Simulation summary

Q: What does SevenNet-l3i5 (machine-learned potential) give for hexagonal Pd2Ge (space group P-62m) (+3.6% shear strain between [0001] and [11-20]) (remark: without LO-TO splitting)?
A: The highest zone-center phonon is 219 cm⁻¹.